Calculated properties

Sr3RhSb2 in Pnma
functional: r2SCAN+rVV10
ρλ along the worst axis: 524 ×10⁻¹⁶ Ω m²

TiNiRhPd in Pmmm
functional: DFT (r2SCAN)
3d orbital population per Ti atom (occupied states): 2.8
titanium 3d band centre (filled states only, Fermi level at zero): -2.64 eV
3d orbital population per Ni atom (occupied states): 8.8
nickel 3d band centre (filled states only, Fermi level at zero): -1.88 eV
4d orbital population per Rh atom (occupied states): 8.4
rhodium 4d band centre (filled states only, Fermi level at zero): -2.86 eV

BiAu5Ag in P4/mmm
functional: DFT (r2SCAN)
avg. Bader vol. (Ag): 15.1 Å³
avg. Bader vol. (Au): 20.3 Å³
avg. Bader vol. (Bi): 25.9 Å³

BiCuYb in P63/mmc
functional: DFT (r2SCAN)
Yb 5d PDOS at EF (states/eV/Yb atom): 0.15
Yb 4f PDOS at EF (states/eV/Yb atom): 0.41
Cu 3d PDOS at EF (states/eV/Cu atom): 0.027
Bi 6s PDOS at EF (states/eV/Bi atom): 0.008
Bi 6p PDOS at EF (states/eV/Bi atom): 0.087

C13H17ClN2O3S in P-1
functional: r2SCAN+rVV10 shifted to the HSE06 gap
static refractive index n(0): 1.81
high-frequency dielectric constant: 3.26
refractive index at a wavelength of 589 nm: 1.88
optical anisotropy Δn in the long-wavelength limit: 0.357
birefringence at 589 nm: 0.453
Abbe's number: 13

C3H16Cd2N2O14S3 in P-1
functional: r2SCAN+rVV10
2p orbital population per N atom (occupied states): 4.0
N 2p-band center vs. VBM (occupied states): -6.84 eV
1s orbital population per H atom (occupied states): 0.5
H 1s-band center vs. VBM (occupied states): -5.93 eV
4d orbital population per Cd atom (occupied states): 10
Cd 4d-band center vs. VBM (occupied states): -5.79 eV

Sn3In3Mg2 in Pmmm
functional: DFT (r2SCAN)
volume: 25.0 A^3/atom

Sb6O13 in Imm2
functional: r2SCAN + SOC
SOC-induced valence-band spin splitting: 4 meV
spin-orbit-induced spin splitting in the conduction band: 0.00 meV

Np3K2CsS8 in Pc
functional: r2SCAN+rVV10 shifted to the HSE06 gap
n(589 nm) at 40° from the a axis: 2.18
principal refractive index at 589 nm (axis inclined 12° to c): 2.53
refractive index along the b axis at 589 nm: 2.58

ZnCeCs2O4 in I-4
functional: DFT (r2SCAN)
calculated minimum direct band gap: 2.21 eV

LaIn3Bi2 in C2/c
functional: r2SCAN+rVV10
reflectivity (450 nm): 64 %
reflectivity (550 nm): 68 %
reflectivity (633 nm): 71 %
reflectivity (650 nm): 71 %

Ir3NpRb2O12 in R-3m
functional: DFT (r2SCAN)
avg. Bader vol. (Rb): 28.7 Å³
avg. Bader vol. (Np): 14.1 Å³
avg. Bader vol. (Ir): 10.9 Å³
avg. Bader vol. (O): 14.0 Å³

Ra3SeO6 in R-3
functional: hybrid DFT (HSE06)
calculated minimum direct band gap: 4.33 eV
calculated Eg^SOC: 4.22 eV
calculated min. direct gap (incl. SOC): 4.33 eV

YGdP2 in R-3m
functional: DFT (r2SCAN)
Gd local moment: 7.01 Bohr magnetons
P local moment: -0.06 Bohr magnetons

MnFeIr4Ga2 in P4/mmm
functional: DFT (r2SCAN)
imaginary dielectric function ε2 (interband only) at 3 eV: 21
imaginary dielectric function ε2 (interband only) at 5 eV: 9.6

CuRh in P4/nmm
functional: DFT (r2SCAN)
avg. Bader vol. (Rh): 14.2 Å³
avg. Bader vol. (Cu): 11.2 Å³

ZnAgNa2F8 in P-1
functional: DFT (r2SCAN)
valence-band separation Ev1 − Ev2 within the VBM spin channel: 0.00 eV

monoclinic ReO2 in P21/c
functional: DFT (r2SCAN)
Re 5d PDOS at EF (states/eV/Re atom): 0.22
O 2p PDOS at EF (states/eV/O atom): 0.025

C6H4Cl2N2O in C2/c
functional: r2SCAN+rVV10 shifted to the HSE06 gap
refractive index along the b axis at 589 nm: 1.63
principal refractive index at 589 nm (axis inclined 44° to c): 1.88
n(589 nm) at 16° from the a axis: 2.20

SnRh2P in P21/c
functional: DFT (r2SCAN)
solar absorptance αs (opaque): 48 %
visible light transmission (VLT) through a 10 nm film: 20 %
width of the photon-energy range with hyperbolic dispersion: 0.00 eV
⟨ε2^inter⟩ (800–2500 nm): 25

Zr4GeN2 in Cmcm
functional: DFT (r2SCAN)
4d orbital population per Zr atom (occupied states): 2.8
zirconium 4d band centre (filled states only, Fermi level at zero): -2.84 eV
4s orbital population per Ge atom (occupied states): 1.3
germanium 4s band centre (filled states only, Fermi level at zero): -9.44 eV
4p orbital population per Ge atom (occupied states): 3.1
germanium 4p band centre (filled states only, Fermi level at zero): -3.19 eV

Gd2Co12P7 in P-6
functional: DFT (r2SCAN)
formation energy from the elements: -0.71 eV/atom

MnPS4 in P-1
functional: r2SCAN+rVV10
avg. Bader vol. (Mn): 10.6 Å³
avg. Bader vol. (P): 10.1 Å³
avg. Bader vol. (S): 26.3 Å³

C10H8O8Zn in C2/c
functional: r2SCAN+rVV10
formation energy from the elements: -0.65 eV/atom